Simulation summary

Compound; System; Theory; Remark; Result
clean (110) surface of tantalum; reaction MoOCl4 → MoCl4* + O*, lateral cell area 1.23 nm², under 10 Pa of gas; transition-state theory on r2SCAN+rVV10; "this method missed its lab check on sticking probabilities; a higher saddle may lie on the way; a lower, reacted state exists; with estimated vibrations"; "common logarithm of the net per-site reaction rate in s⁻¹ at 150 °C, competition from other reactions ignored 4.2; common logarithm of the net per-site reaction rate in s⁻¹ at 250 °C, competition from other reactions ignored 4.2; common logarithm of the net per-site reaction rate in s⁻¹ at 350 °C, competition from other reactions ignored 4.1; common logarithm of the net per-site reaction rate in s⁻¹ at 450 °C, competition from other reactions ignored 4.1"
gas-phase reaction Co(triaz)3 → Co(triaz)2 + triaz; triaz: 1,3-diisopropyltriazenido; PBE0-D3(BJ); "not checked against measurements; the functionals disagree widely; a ground state's spin is unsure"; "bond dissociation energy at 298 K (as an enthalpy) 170.1 kJ mol⁻¹; molar reaction entropy Δ_rS_m at 298 K and 1 bar 318 J/(mol K)"
Ti-N bond breaking by aqueous HCl etchant on surface-oxidized Ti nitride (surface cluster model Ti(OH)3-NH2); pathway with the new ligand coordinating to the metal first, 3 additional explicit waters, preformed etchant complex at 1 mol/L; ωB97M-V/SMD//B3LYP-D4; "this method missed its lab check; a lower path may exist; the metal has fewer neighbors than in many solids, so may react far more easily than its film; the metal may hold too few waters; ωB97M-V's barriers on metals are below measured ones"; "Gibbs free energy of activation ΔG‡ at 25 °C for the greatest climb from the reactants or any previously reached minimum 116.4 kJ mol⁻¹; log10 of the per-bond transition state theory rate in s⁻¹ at 25 °C with 1 M preformed etchant complex -7.6"
CH3C(CH)O(ads) → CH3CCH(ads) + O(ads) on RhAl(110) with mixed Al/Rh termination; -; optB88-vdW//rev-vdW-DF2; not checked against measurements; Δ_rE for separately adsorbed species -0.60 eV